Simulation summary

According to optB88-vdW//r2SCAN+rVV10, the reaction [C4H12NSi]* + Hf(NMe2)4 → NMe2* + [C4H12NSi]Hf(NMe2)3* (Hf(NMe2)4 = tetrakis(dimethylamido)hafnium) at a full inhibitor layer of (dimethylamino)trimethylsilane (bound by SiMe3(NMe2) → SiC4H12N* + CH3*; 0.9 per nm²) on bare amorphous Al₂O₃ substrate (1.11 nm² cell) (remark: not checked against measurements; a higher saddle may lie on the way; an unconfirmed saddle; one patch of a glass that a learned potential made) has an ETS relative to the separated reactants of -0.24 eV and an Ea from the adsorbed state of 1.16 eV.
At the HSE06-D3(BJ)//r2SCAN+rVV10 level, the reaction O-H* + Al(iBu)3 → O-Al(iBu)2* + isobutane (Al(iBu)3 = triisobutylaluminium) on methylated amorphous SiO₂ with 2.8 Si-CH₃/nm² and 1.4 OH/nm² (model of SiOCH) (1.45 nm² cell) (remark: r2SCAN+rVV10 missed its lab check on barriers; one patch of a glass that a learned potential made; the slab may have a lower form) shows an ETS relative to the separated reactants of -1.11 eV.
At the optB88-vdW//r2SCAN+rVV10 level, the reaction HfCp(NMe2)3 → C11H22HfN3* + H* (by C-H scission; HfCp(NMe2)3 = (cyclopentadienyl)tris(dimethylamido)hafnium) at a full inhibitor layer of ethanethiol (bound by EtSH → C2H5S* + ½ H2; 6.3 per nm²), less one molecule per cell, on bare Ru(0001) (1.57 nm² cell) (remark: not checked against measurements; an unconfirmed saddle; the inhibitors move aside, over an unknown barrier) shows an ETS relative to the separated reactants of 1.10 eV, an Ea from the adsorbed state of 1.95 eV and an increase in TS energy caused by the inhibitor, relative to the uninhibited surface, each at its best site of 3.27 eV.
According to rev-vdW-DF2 on r2SCAN+rVV10 geometries, the reaction Si-H + NH3 → Si-NH2 + H2 of one molecule with one Si-H bond in Si₄₄N₆₂H₂₆ model of a-SiN:H with 20% hydrogen content (at one 1.48 Å bond picked for a low transition state, with the attacked Si bonded to H at 1.48, N at 1.78, N at 1.81 and N at 1.82 Å, and the leaving H to 1 Si) (remark: barely checked against measurements; the glass is a bond-switching model; probably about 0.2 eV too low, to judge by coupled cluster on molecules) has a relative TS energy ΔETS (w.r.t. the gas-phase reactant and guest-free glass) of 0.78 eV and an E_act with respect to the molecule's most favorable state next to the bond of 1.42 eV.
According to HSE06-D3(BJ)//r2SCAN+rVV10, the reaction Ru(tmm)(CO)3 → Ru(tmm)(CO)2* + CO (Ru(tmm)(CO)3 = tricarbonyl(trimethylenemethane)ruthenium) at a full inhibitor layer of aniline (bound by aniline + OH* → C6H6N* + H2O; 4.2 per nm²), less one molecule per cell, on Cu₂O(100) with 5.6 bridging OH/nm² (model of native copper oxide) (1.43 nm² cell) (remark: not checked against measurements; from a constrained structure, not a true saddle) has an ETS relative to the separated reactants of 1.70 eV, an Ea from the adsorbed state of 2.38 eV and an increase in TS energy caused by the inhibitor, relative to the uninhibited surface, each at its best site of 0.68 eV.
According to optB88-vdW//r2SCAN+rVV10, the reaction [C2H3O2]* + WF6 → F* + [C2H3O2]WF5 at a full inhibitor layer of acetic acid (bound by AcOH + NH2* → C2H3O2* + NH3; 4.3 per nm²) on amorphous Si₃N₄ with surface densities of 4.3 NH₂ and 4.3 NH per nm² (1.16 nm² cell) (remark: not checked against measurements; a higher saddle may lie on the way; from a constrained structure, not a true saddle; its edge-sharing tetrahedra may be unusually reactive; one patch of a glass that a learned potential made; the slab has a lower form) has an ETS relative to the separated reactants of 0.82 eV and an Ea from the adsorbed state of 1.39 eV.
At the HSE06-D3(BJ)//r2SCAN+rVV10 level, the reaction Hf(NMe2)4 → HfC8H24N4(H)* (in which the surface's O-H bond parts, with what it took from the surface in brackets; Hf(NMe2)4 = tetrakis(dimethylamido)hafnium) at a full inhibitor layer of bis(dimethylamino)dimethylsilane (bound by SiMe2(NMe2)2 + H* → SiC4H12N* + C2H7N; 1.7 per nm²), less one molecule per cell, on amorphous HfO2 with 6.7 OH per nm² (1.19 nm² cell) (remark: not checked against measurements; one patch of a glass that a learned potential made; other bonds change too) shows an ETS relative to the separated reactants of -1.61 eV, an increase in TS energy caused by the inhibitor, relative to the uninhibited surface, each at its best site of 0.86 eV and a reaction energy from the separated reactants to the adsorbed products of -3.27 eV.
At the r2SCAN+rVV10 level, the reaction Si-C + H2 → Si-H + H-C of one molecule with one Si-C bond in organosilicate glass (SiCOH) with CH2 as a quarter of its bridges (modelled as Si32C16O48H32) (lowest found in a search over such bonds) (remark: barely checked against measurements; the glass is a bond-switching model; probably about 0.2 eV too low, to judge by coupled cluster on molecules) shows a relative TS energy ΔETS (w.r.t. the gas-phase reactant and guest-free glass) of 2.59 eV.
At the rev-vdW-DF2//r2SCAN+rVV10 level, the etch step (*Si)3SiF + Cl(g) → (*Si)2SiClF + *Si• (Cl• breaking the Si-Si back bond) on Si(111) covered by 1 ML F (one per top Si atom) (1.15 nm² cell) (remark: r2SCAN+rVV10 missed its lab check on barriers; a barrierless path may exist; its electronic state is in doubt; semilocal DFT tends to lower or remove radicals' barriers; the saddle may be that of another motion; without the halogen atom's spin-orbit coupling) shows a transition state energy with respect to the separated reactants of -1.44 eV.
According to rev-vdW-DF2//r2SCAN+rVV10, the reaction O-H* + Ru(tmm)(CO)3 → O-Ru(CO)3(tmm·H)* (Ru(tmm)(CO)3 = tricarbonyl(trimethylenemethane)ruthenium) at a full inhibitor layer of bis(dimethylamino)dimethylsilane (bound by SiMe2(NMe2)2 + H* → SiC4H12N* + C2H7N; 2.0 per nm²) on non-crystalline TiO₂ with 4.1 surface OH groups per square nanometer (1.46 nm² cell) (remark: not checked against measurements; an unconfirmed saddle; one patch of a glass that a learned potential made) has an ETS relative to the separated reactants of 1.03 eV, an Ea from the adsorbed state of 1.53 eV and an increase in TS energy caused by the inhibitor, relative to the uninhibited surface, each at its best site of 0.68 eV.
At the optB88-vdW//r2SCAN+rVV10 level, the reaction Ru(tmm)(CO)3 → Ru(tmm)(CO)2* + CO (Ru(tmm)(CO)3 = tricarbonyl(trimethylenemethane)ruthenium) at a full inhibitor layer of acetylacetone (enol) (bound by Hacac + OH* → C5H7O2* + H2O; 3.0 per nm²), less one molecule per cell, on m-ZrO₂(1̄11) hydroxylated with 4.5 bridging OH nm⁻² (1.33 nm² cell) (remark: not checked against measurements; a spectator ligand has slipped on or left its metal; the reference layer relaxed to a lower form) shows an ETS relative to the separated reactants of 1.11 eV, an Ea from the adsorbed state of 1.87 eV, an increase in TS energy caused by the inhibitor, relative to the uninhibited surface, each at its best site of 0.47 eV, a reaction energy from the separated reactants to the adsorbed products of 0.80 eV and a reaction energy from the separated reactants to the separated products of 1.03 eV.
According to PBE0-D3(BJ) on r2SCAN+rVV10 geometries, the reaction Si-O + H2O → Si-OH + H-O of one molecule with one Si-O bond in amorphous Si2N2O (at one 1.67 Å bond picked for a low product, with the attacked Si bonded to 2 O and 2 N, and the leaving O to 2 Si at an angle of 89° to the bond) (remark: barely checked against measurements; a learned potential made the glass; probably about 0.2 eV too low, to judge by coupled cluster on molecules; the highest of 2 saddles) has a relative TS energy ΔETS (w.r.t. the gas-phase reactant and guest-free glass) of 1.36 eV and an E_act with respect to the molecule's most favorable state next to the bond of 1.32 eV.
At the r2SCAN on r2SCAN+rVV10 geometries level, the reaction Al-O + H2O → Al-OH + H-O of one molecule with one Al-O bond in Al₃O₃N (amorphous) (at one 1.74 Å bond picked for a low transition state, with the attacked Al bonded to 3 O and 1 N, and the leaving O to 3 Al at angles of 117° and 126° to the bond) (remark: barely checked against measurements; a learned potential made the glass; other bonds change too; probably about 0.2 eV too low, to judge by coupled cluster on molecules; the search is unsure in glasses with a metal; the attacked bond doesn't fully break) shows a relative TS energy ΔETS (w.r.t. the gas-phase reactant and guest-free glass) of 0.51 eV.
At the RPBE//r2SCAN+rVV10 level, the reaction Ru(EtCp)2 → C14H17Ru* + H* (by C-H scission; Ru(EtCp)2 = bis(ethylcyclopentadienyl)ruthenium) on bare W(110) (1.13 nm² cell) (remark: r2SCAN+rVV10 missed its lab check on barriers; crowded by its periodic images) shows an ETS relative to the separated reactants of -0.52 eV.
According to r2SCAN+rVV10, the reaction [C5H14NSi]* + HfCl4 → Cl* + [C5H14NSi]HfCl3* at a full inhibitor layer of (dimethylamino)trimethylsilane (bound by SiMe3(NMe2) → SiC5H14N* + ½ H2; 1.8 per nm²) on Pt(111) (clean surface) (1.67 nm² cell) (remark: not checked against measurements; the top may be a constrained point on the way into the layer) has an ETS relative to the separated reactants of -0.26 eV.
At the optB88-vdW//r2SCAN+rVV10 level, the reaction Hf(NMe2)4 → C8H23HfN4* + H* (by C-H scission; Hf(NMe2)4 = tetrakis(dimethylamido)hafnium) at a full inhibitor layer of 1,2,4-triazole (bound by triazole → C2H2N3* + ½ H2; 5.4 per nm²), less one molecule per cell, on bare Cu(111) (1.48 nm² cell) (remark: not checked against measurements; the inhibitors move aside, over an unknown barrier) shows an ETS relative to the separated reactants of -1.09 eV, an Ea from the adsorbed state of 0.57 eV and a reaction energy from the separated reactants to the adsorbed products of -2.04 eV.
At the optB88-vdW//r2SCAN+rVV10 level, the reaction Ru(dmbd)(CO)3 → Ru(dmbd)(CO)2* + CO* (Ru(dmbd)(CO)3 = tricarbonyl(2,3-dimethylbutadiene)ruthenium) at a full inhibitor layer of acetic acid (bound by AcOH → C2H3O2* + ½ H2; 5.6 per nm²) on TiN(100) (clean surface) (1.78 nm² cell) (remark: not checked against measurements; from a constrained structure, not a true saddle) shows an ETS relative to the separated reactants of 2.80 eV and an increase in TS energy caused by the inhibitor, relative to the uninhibited surface, each at its best site of 3.64 eV.
At the HSE06-D3(BJ)//r2SCAN+rVV10 with a ωB97M-V cluster correction level, the reaction O-H* + RuO4 → O-RuO3(OH)* on OH-passivated 4H-SiC(0001) (one Si–OH bond per topmost Si) (0.98 nm² cell) (remark: r2SCAN+rVV10 missed its lab check on barriers; a higher saddle may lie on the way; on the hexagonally stacked one of this polytype's two terraces; the path was followed in a higher electronic state) shows an ETS relative to the separated reactants of 1.38 eV.